Calculated properties

Compound, Symmetry, System, Functional, Result
RhBr3 (rhodium(III) bromide), C2/m, n-type carriers, HSE06 + SOC, Seebeck coefficient at 600 K (doping 1e+18 per cm³) -756 μV/K; Seebeck coefficient at 600 K (doping 1e+19 per cm³) -558 μV/K; Seebeck coefficient at 600 K (doping 1e+20 per cm³) -363 μV/K; Seebeck coefficient at 600 K (doping 1e+21 per cm³) -187 μV/K
Al(OH)3 (aluminum hydroxide), P212121, n-type carriers, HSE06 + SOC, Seebeck coefficient at 600 K (doping 1e+18 per cm³) -474 μV/K; Seebeck coefficient at 600 K (doping 1e+19 per cm³) -279 μV/K; Seebeck coefficient at 600 K (doping 1e+20 per cm³) -110 μV/K